Computed values

We ran HSE06 on a Li$_\text{Zn}$ center in orthorhombic ZnGeN$_2$ (remark: further charges may be stable) and found that its ε(0/-1) − E$_v$ is 0.36 eV and its E$_c$ − ε(0/-1) is 2.89 eV.
When Zr on Y's site next to a vacancy of O in cubic Y2O3 in Ia-3 is calculated with r2SCAN, the ε(+3/+2) − E$_v$ is 2.06 eV, the ε(+2/+1) − E$_v$ is 3.02 eV, the ε(+1/0) − E$_v$ is 4.13 eV, the ε(0/-1) − E$_v$ is 4.57 eV and the ε(-1/-2) − E$_v$ is 4.78 eV.
When a B$_\text{i}$ center in PbB$_4$O$_7$ in Pmn2$_1$ is calculated with r²SCAN with HSE06 band edges (remark: further charges may be stable), the ε(+3/+2) − E$_v$ is 3.58 eV, the E$_c$ − ε(+3/+2) is 2.05 eV, the ε(+2/+1) − E$_v$ is 4.25 eV and the E$_c$ − ε(+2/+1) is 1.37 eV.
When a F$_\text{S}$ center in stannite CuZn$_2$GaS$_4$ is calculated with r²SCAN with HSE06 band edges, the ε(+1/-1) − E$_v$ is 1.72 eV and the E$_c$ − ε(+1/-1) is 0.91 eV.
We ran HSE06 on a V$_\text{B}$ center in Sr$_7$Hf(BO$_3$)$_6$ in R$\bar{3}$ and found that its ε(+2/+1) − E$_v$ is 0.52 eV, its E$_c$ − ε(+2/+1) is 5.61 eV, its ε(+1/0) − E$_v$ is 1.56 eV, its E$_c$ − ε(+1/0) is 4.57 eV, its ε(0/-1) − E$_v$ is 2.45 eV and its E$_c$ − ε(0/-1) is 3.67 eV.
We ran r²SCAN with HSE06 band edges on a F$_\text{Se}$ center in Ba$_2$B$_4$Se$_{13}$ in P2$_1$/c (on the 4e position, fractional coordinates 0.46, 0.23, 0.94) and found that its ε(0/-1) − E$_v$ is 0.90 eV and its E$_c$ − ε(0/-1) is 1.35 eV.
When the O$_\text{i}$-S$_\text{O}$ complex in β-Ga$_2$O$_3$ is calculated with r2SCAN, the ε(0/-2) − E$_v$ is 3.19 eV.
We ran DD-RSH-CAM on Te vacancy in AgCuZnSiTe4 in I-4 and found that its ε(0/-1) − E$_v$ is 1.06 eV, its E$_c$ − ε(0/-1) is 0.10 eV, its ε(-1/-2) − E$_v$ is 1.07 eV and its E$_c$ − ε(-1/-2) is 0.09 eV.